Calculated properties

Task: estimate the HSE06 result for near-interface N_O in the SiO2/Si3N4 system (0.3 Å from interface 2 in a-SiO2, coordinated by 2 Si) (remark: one site in one model; this method missed its lab check; includes rebonding).
Answer: vertical level above valence band of amorphous Si3N4 (charge 0 to -1) 2.61 eV, relaxation energy after the vertical transition (charge 0 to -1) 2.16 eV and mass-weighted displacement ΔQ between the charge states (0/-1) 6.4 amu^½ Å

Q: What does HSE06 give for nitrogen vacancy near the a-Al2O3/a-Si3N4 interface (4.1 Å from interface 2 in a-Si3N4, coordinated by 2 Si) (remark: one site in one model; this method missed its lab check)?
A: The vertical level above valence band of amorphous Si3N4 (charge 0 to -1) is 3.80 eV, the relaxation energy after the vertical transition (charge 0 to -1) is 0.82 eV, the vertical level above valence band of amorphous Si3N4 (charge -1 to 0) is 2.00 eV, the relaxation energy after the vertical transition (charge -1 to 0) is 0.98 eV and the mass-weighted displacement ΔQ between the charge states (0/-1) is 2.2 amu^½ Å.